Formula, System, Functional, Remark, Distance from Hf to its nearest bonded C neighbour [Å], max. Hf-C bond distance [Å], Shortest adsorbate–surface Hf–O distance [Å], Maximum Hf–O bond distance to the substrate [Å], Height above the topmost non-hydrogen atom of the adsorbate-free surface [Å]
hydroxyl-covered monoclinic HfO2(-111) with OH densities of 2.3 nm⁻² (terminal) and 2.3 nm⁻² (bridging), "Hf atom (in C12H14Hf; bonded to 10 C, and to 2 O of the surface) of the adsorbed product of the step O-H* + O-Hf(MeCp)2(OMe)* → (O)2Hf(MeCp)2* + MeOH (earlier: Hf(MeCp)2Me(OMe) binds at O-H and loses Me as CH4), coverage 0.76 per nm²", r²SCAN+rVV10, the product may have lower forms, 2.53, 2.63, 1.93, 2.03, 1.1